Calculated properties

Task: estimate the r2SCAN result for YAuSi (No. 194).
Answer: plasma energy ħω_p 3.57 eV, square root of the mean-square Fermi velocity 4.65 ×10⁵ m/s, product of resistivity and mean free path 21.2 ×10⁻¹⁶ Ω m², minimum plasma frequency 3.05 eV, ħω_p (max) 3.80 eV and product of resistivity and electron mean free path along the most favourable axis 20.5 ×10⁻¹⁶ Ω m²

Task: estimate the r²SCAN+rVV10 result for LaIn₄SnS₈ (No. 160).
Answer: plasma energy ħω_p 1.97 eV, square root of the mean-square Fermi velocity 4.81 ×10⁵ m/s, product of resistivity and mean free path 63.1 ×10⁻¹⁶ Ω m², minimum plasma frequency 1.54 eV, ħω_p (max) 2.64 eV and product of resistivity and electron mean free path along the most favourable axis 38.9 ×10⁻¹⁶ Ω m²

Task: estimate the r2SCAN result for Nd₃InC (No. 221).
Answer: plasma energy ħω_p 1.51 eV, square root of the mean-square Fermi velocity 2.90 ×10⁵ m/s and product of resistivity and mean free path 65.9 ×10⁻¹⁶ Ω m²

Task: estimate the r2SCAN result for TiPdSb (No. 189).
Answer: plasma energy ħω_p 0.87 eV, square root of the mean-square Fermi velocity 2.02 ×10⁵ m/s, product of resistivity and mean free path 151 ×10⁻¹⁶ Ω m², minimum plasma frequency 0.86 eV, ħω_p (max) 0.90 eV and product of resistivity and electron mean free path along the most favourable axis 142 ×10⁻¹⁶ Ω m²

Task: estimate the r2SCAN result for K₃BiOs₂O₉ (No. 164).
Answer: plasma energy ħω_p 2.18 eV, square root of the mean-square Fermi velocity 2.65 ×10⁵ m/s, product of resistivity and mean free path 30.3 ×10⁻¹⁶ Ω m², minimum plasma frequency 0.56 eV, ħω_p (max) 2.64 eV and product of resistivity and electron mean free path along the most favourable axis 20.7 ×10⁻¹⁶ Ω m²

Q: What does r2SCAN give for Zr₁₀GeBi₆ (No. 162)?
A: The plasma energy ħω_p is 2.16 eV, the square root of the mean-square Fermi velocity is 2.56 ×10⁵ m/s, the product of resistivity and mean free path is 31.6 ×10⁻¹⁶ Ω m², the minimum plasma frequency is 1.80 eV, the ħω_p (max) is 2.76 eV and the product of resistivity and electron mean free path along the most favourable axis is 22.1 ×10⁻¹⁶ Ω m².

Task: estimate the r2SCAN result for La₂Ir₂Al₃ (No. 12).
Answer: plasma energy ħω_p 3.68 eV, square root of the mean-square Fermi velocity 4.77 ×10⁵ m/s, product of resistivity and mean free path 18.6 ×10⁻¹⁶ Ω m², minimum plasma frequency 2.76 eV, ħω_p (max) 4.42 eV and product of resistivity and electron mean free path along the most favourable axis 13.9 ×10⁻¹⁶ Ω m²

Q: What does r2SCAN give for Ag3Zn2In2 (P-1)?
A: The plasma energy ħω_p is 6.96 eV, the square root of the mean-square Fermi velocity is 11.9 ×10⁵ m/s, the product of resistivity and mean free path is 12.6 ×10⁻¹⁶ Ω m², the minimum plasma frequency is 6.41 eV, the ħω_p (max) is 7.53 eV and the product of resistivity and electron mean free path along the most favourable axis is 11.2 ×10⁻¹⁶ Ω m².